DFT results

Task: estimate the PET-MAD-S 1.6 (machine-learned potential) result for Ta2HfAsP2 (No. 38) (remark: without LO-TO splitting).
Answer: highest Γ-point phonon frequency 369 cm^-1

Q: What does N12 give for Nb4ZnSiC2 (No. 187) (same cell size and shape as Nb4ZnAlC2)?
A: The average DOS within approximately ±0.2 eV of the Fermi level is 0.513 states/eV per atom.

Task: estimate the revTPSS result for Ca3ZnO4 (No. 65) (remark: doubtful: it includes the strain energy of another functional's geometry).
Answer: heat of formation -2.54 eV/atom

Task: estimate the HSE result for SrNbO3 (No. 140).
Answer: heat of formation -2.88 eV/atom

Task: estimate the r²SCAN result for Cs5F4Cl (No. 12) (applied [100]–[010] shear of +1.12%).
Answer: theoretical bandgap energy 5.80 eV

Task: estimate the WC result for ScCuCoGa (No. 216) (same cell size and shape as ScIrCoGa).
Answer: theoretical bandgap energy 0.00 eV

Task: estimate the HSE result for In2SbBi (No. 122).
Answer: mean atomic volume 36.7 A^3/atom

Task: estimate the PET-OMAD-S (machine-learned potential) result for BaMgAg2V2O8 (No. 147) (+2.25% axial strain along [1-100] at fixed cross-section).
Answer: lowest ω_opt(Γ) (< 0 if imaginary) 13.88 cm^-1